1. Li3TaO4 in P2/c, neutral Li vacancy (site 1 of 6), 48-atom cell: vdW-DF net spin magnetic moment per cell 1 Bohr magnetons, max. atomic spin moment m_s 0.507 Bohr magnetons